Calculated properties

RuNi2Cu (R3m), (11-20) surface, 3.8 Å film | GAM | spin polarization around the Fermi energy: -56.98 % | maximum local spin moment: 1.678 μ_B
Co3 Fe1 Sc4(100) (#139), 8.7 Å thin film | HSE (remark: doubtful) | spin polarization around the Fermi energy: 22.79 %
Fe5PtPdNi (Pmm2), neutral Ni vacancy, 32-atom cell | r²SCAN | spin polarization around the Fermi energy: -63.31 % | total magnetic moment per cell: 65.11 μ_B | maximum local spin moment: 3.177 μ_B
Se5 V1 (#63) | LDA | spin polarization around the Fermi energy: 52.11 % | maximum local spin moment: 0.996 μ_B
Al4 Co3 Mn1(110) (#123), 4.0 Å thin film | GGA-PBEsol (remark: doubtful) | spin polarization around the Fermi energy: -38.54 %
MnPt4Ni5 (P4/m), (110) surface, 8.4 Å film | vdW-DF-cx (remark: doubtful) | spin polarization around the Fermi energy: -30.07 %
F6 Mo1 Sr1 (#225), neutral Mo vacancy, 32-atom host supercell | r2SCAN+rVV10 (remark: doubtful: the run may have ended in a false, metastable or unconverged electronic or spin state) | spin polarization around the Fermi energy: 99.98 % | total magnetic moment per cell: 2 μ_B | maximum local spin moment: 0.844 μ_B
Ga5 Mn2(100) (#127), 4.3 Å thin film | GGA-PBEsol (remark: doubtful) | spin polarization around the Fermi energy: -29.05 %
CsFeF3 (Pm-3m) | r²SCAN | spin polarization around the Fermi energy: -100 % | maximum local spin moment: 3.639 μ_B
Co1 Cu1 Mg1 O3 (#31) | r²SCAN (remark: doubtful) | spin polarization around the Fermi energy: -50.22 %
Co3 Fe2 Mn1(110) (#123), 8.0 Å thin film | r²SCAN (remark: doubtful) | spin polarization around the Fermi energy: -47.04 %
Co2ZnGe (P4/mmm), Ni substituting for Co, 1 in 16 | BEEF-vdW | spin polarization around the Fermi energy: 10.66 % | total magnetic moment per cell: 3.554 μ_B | maximum local spin moment: 0.352 μ_B
GdH3 (P-3c1), neutral H vacancy (5-fold site), 24-atom cell | GGA-PBEsol (remark: doubtful) | spin polarization around the Fermi energy: -52.94 %
Co8 Mn1(001) (#139), 6.9 Å thin film | r²SCAN (remark: doubtful) | spin polarization around the Fermi energy: -55.73 %
Mn2Fe3Pt2Ni3 (P4mm), (110) surface, 3.7 Å film | HSEsol (remark: not the ground state; doubtful) | spin polarization around the Fermi energy: -15.73 %
Au12 Pd3 V1 (#123), neutral Pd-on-Au antisite (site 2 of 5), 32-atom host supercell | GGA-PBEsol | spin polarization around the Fermi energy: 25.76 % | total magnetic moment per cell: 5.217 μ_B | maximum local spin moment: 2.282 μ_B
B1 neptunium monotelluride(110), 6.5 Å thin film | r²SCAN (remark: doubtful) | spin polarization around the Fermi energy: 48.34 %
Ag2 Al1 Ti3 (#123) | HSE | spin polarization around the Fermi energy: 8.90 % | maximum local spin moment: 1.016 μ_B
Co12 Nb1 Ta1 W2 (#156), neutral W vacancy (site 1 of 2), 48-atom host supercell | r²SCAN | spin polarization around the Fermi energy: -42.89 % | maximum local spin moment: 1.371 μ_B
Fe1 In7 Pt4 (#227), long dopant–dopant distance | TM (remark: doubtful) | spin polarization around the Fermi energy: -26.89 %
Nb1 O4 V1 (#119) | r²SCAN | spin polarization around the Fermi energy: 91.07 % | maximum local spin moment: 1.603 μ_B
ordered W0.75Mo0.25C, (100)-oriented film, approximately 7 Å in thickness, {11-20}-oriented in the parent hexagonal frame, chromium in place of the outermost molybdenum | HSE (remark: doubtful) | spin polarization around the Fermi energy: -9.21 % | maximum local spin moment: 2.181 μ_B
manganese tetraboride (MnB4) (#58), (010) surface plane, 16.0 Å thin film | GGA-PBEsol (remark: doubtful) | spin polarization around the Fermi energy: 3.39 %
S7 Se1 V1 W3 (#156), substitutional Sb on the Se site, 1/4 substitution | r2SCAN+D3(BJ) (remark: doubtful: the run may have ended in a false, metastable or unconverged electronic or spin state) | spin polarization around the Fermi energy: -31.77 % | total magnetic moment per cell: 4.576 μ_B